[r2SCAN] Ti5TaOs4 (P4/mmm): interband ε2 (3 eV) = 32, interband ε2 (5 eV) = 15
[r2SCAN] MnNiRhGa (F-43m): interband ε2 (0.5 eV) = 31, interband ε2 (0.75 eV) = 15, interband ε2 (1 eV) = 13, interband ε2 (1.25 eV) = 14, interband ε2 (1.5 eV) = 17, interband ε2 (2 eV) = 16
[r2SCAN] Fe5Ir (Cmmm): interband ε2 (3 eV) = 17, interband ε2 (5 eV) = 6.9
[r2SCAN] Sr2Mg6Al (C2/m): interband ε2 (3 eV) = 6.3, interband ε2 (5 eV) = 1.7
[r2SCAN] Y2IrAu (Fm-3m): interband ε2 (0.5 eV) = 91, interband ε2 (0.75 eV) = 32, interband ε2 (1 eV) = 15, interband ε2 (1.25 eV) = 6.7, interband ε2 (1.5 eV) = 8.0, interband ε2 (2 eV) = 9.5
[r2SCAN] Mg5Au2Sn2 (Cmce): interband ε2 (0.5 eV) = 134, interband ε2 (0.75 eV) = 78, interband ε2 (1 eV) = 61, interband ε2 (1.25 eV) = 54, interband ε2 (1.5 eV) = 39, interband ε2 (2 eV) = 24
[r2SCAN] SrYAu2Ga2 (P-3m1): interband ε2 (3 eV) = 8.2, interband ε2 (5 eV) = 7.5
[r2SCAN] BiGaAsO6 (P-31c): interband ε2 (3 eV) = 1.7, interband ε2 (5 eV) = 0.77